Calculated properties

## Hf2PtAu in P21/m
r²SCAN results
nearest-neighbour bond length d(Hf–Pt): 2.74 Å
nearest-neighbour bond length d(Hf–Au): 2.79 Å

## Cu-Ag-Au compound Cu2Ag3Au4 in No. 12
r²SCAN results
nearest-neighbour bond length d(Cu–Au): 2.76 Å
Ag–Ag nearest-neighbor distance: 2.79 Å
nearest-neighbour bond length d(Ag–Au): 2.80 Å

## PMCA Cu2ZnSnS4
r²SCAN results
nearest-neighbour bond length d(Cu–S): 2.30 Å
nearest-neighbour bond length d(Zn–S): 2.35 Å
nearest-neighbour bond length d(Sn–S): 2.44 Å

## sodium manganese tin sulfide Na2Mn2SnS6 in No. 12
r²SCAN results
nearest-neighbour bond length d(Mn–S): 2.36 Å
nearest-neighbour bond length d(Sn–S): 2.51 Å
nearest-neighbour bond length d(Na–S): 2.81 Å

## dufrénoysite (Pb2As2S5)
r²SCAN results
nearest-neighbour bond length d(As–S): 2.18 Å
nearest-neighbour bond length d(Pb–S): 2.70 Å

## (NH3OH)C3H2O2N9 in No. 1
r²SCAN+rVV10 results
nearest-neighbour bond length d(H–O): 1.00 Å
nearest-neighbour bond length d(H–N): 1.02 Å
nearest-neighbour bond length d(O–N): 1.24 Å
N–N nearest-neighbor distance: 1.28 Å
nearest-neighbour bond length d(C–N): 1.32 Å

## Ba8SbP3I4 in No. 166
r²SCAN+rVV10 results
nearest-neighbour bond length d(Ba–P): 3.21 Å
nearest-neighbour bond length d(Ba–Sb): 3.34 Å
nearest-neighbour bond length d(Ba–I): 3.61 Å

## Sc-Ir-In compound Sc11Ir4In9 in No. 65
r²SCAN results
nearest-neighbour bond length d(Sc–Ir): 2.63 Å
nearest-neighbour bond length d(Ir–In): 2.92 Å
nearest-neighbour bond length d(Sc–In): 3.02 Å

## yttrium copper magnesium telluride YCuMgTe3 in No. 11
r²SCAN+rVV10 results
Cu–Cu nearest-neighbor distance: 2.56 Å
nearest-neighbour bond length d(Cu–Te): 2.63 Å
nearest-neighbour bond length d(Mg–Te): 2.92 Å
nearest-neighbour bond length d(Y–Te): 3.07 Å

## Sr-Pd-Bi compound Sr3Pd4Bi2 in No. 12
r²SCAN+rVV10 results
Pd–Pd nearest-neighbor distance: 2.71 Å
nearest-neighbour bond length d(Pd–Bi): 2.77 Å
nearest-neighbour bond length d(Sr–Pd): 3.01 Å

## neodymium chromium boride NdCr2B6 in No. 71
r²SCAN results
B–B nearest-neighbor distance: 1.76 Å
nearest-neighbour bond length d(Cr–B): 2.14 Å
nearest-neighbour bond length d(Nd–B): 2.85 Å

## Fe2Pd8Sn in C2/m
r²SCAN results
nearest-neighbour bond length d(Fe–Pd): 2.60 Å
nearest-neighbour bond length d(Pd–Sn): 2.69 Å

## La-Nb-Ni compound LaNbNi10 in No. 47
r²SCAN results
Ni–Ni nearest-neighbor distance: 2.30 Å
nearest-neighbour bond length d(Nb–Ni): 2.59 Å
nearest-neighbour bond length d(La–Ni): 2.85 Å

## NaTiSbO5 in No. 15
r²SCAN results
nearest-neighbour bond length d(Ti–O): 1.81 Å
nearest-neighbour bond length d(Sb–O): 1.95 Å
nearest-neighbour bond length d(Na–O): 2.30 Å

## NiPd4Au2 in Cmmm
r²SCAN results
nearest-neighbour bond length d(Ni–Pd): 2.57 Å
Au–Au nearest-neighbor distance: 2.77 Å
Pd–Pd nearest-neighbor distance: 2.77 Å

## C14H19ClO in No. 11
r²SCAN+rVV10 results
nearest-neighbour bond length d(C–H): 1.08 Å
nearest-neighbour bond length d(C–O): 1.22 Å
C–C nearest-neighbor distance: 1.38 Å
nearest-neighbour bond length d(C–Cl): 1.81 Å